Simulation summary

Q: What does HSE06 give for a B–Mg defect pair (BC–MgSi) in 4H-SiC (4H polytype, charge -2, spin 1/2, on the quasi-cubic site of C and the quasi-cubic site of Si, about C3v symmetry, nucleus: C with 3 Si at 1.81 to 1.82 Å and 1 Mg at 2.07 Å, 3.43 Å from the atom with the most spin, mean of 3 alike)?
A: The A_iso(¹³C) is 11.7 MHz, the dipolar part of the ¹³C hyperfine interaction, (A∥ − A_iso)/2 is 2.55 MHz, the local spin population from Voronoi analysis is 0.024 electrons, the PAW-sphere s spin population of the atom is 0.002 electrons and the local p-channel spin population (PAW-sphere projection) is 0.012 electrons.

Task: estimate the DD-PBE0 on HSE06 geometries result for a C–Ta defect pair (CO–TaHf) in monoclinic HfO₂ (No. 14) (charge -2, spin 1/2, on the O site with 4 Hf at a mean 2.20 Å, about C1 symmetry, nucleus: C with 1 Ta at 2.03 Å and 3 Hf at 2.14 to 2.19 Å, part of the defect, 2.03 Å from the atom with the most spin).
Answer: A_iso(¹³C) -13.0 MHz, dipolar part of the ¹³C hyperfine interaction, (A∥ − A_iso)/2 2.79 MHz and local spin population from Voronoi analysis 0.014 electrons

Q: What does PBEsol on HSE06 geometries give for a Si–vacancy defect pair (SiC–VC) in diamond (C) (charge +1, spin 1/2, about C2h symmetry, nucleus: C with 4 C at 1.54 to 1.56 Å, 1.54 Å from the atom with the most spin, mean of 2 alike)?
A: The A_iso(¹³C) is -4.67 MHz, the dipolar part of the ¹³C hyperfine interaction, (A∥ − A_iso)/2 is 0.89 MHz and the local spin population from Voronoi analysis is 0.003 electrons.

Q: What does PBEsol on HSE06 geometries give for a C–H defect pair (C_O–Hᵢ) in c-In₂O₃ (charge 0, spin 1/2, about C1 symmetry, nucleus: C with 1 H at 1.10 Å and 4 In at 2.16 to 2.48 Å, part of the defect and with the most spin) (remark: this charge is never the stable one)?
A: The A_iso(¹³C) is 55.8 MHz, the dipolar part of the ¹³C hyperfine interaction, (A∥ − A_iso)/2 is 52.0 MHz and the local spin population from Voronoi analysis is 0.571 electrons.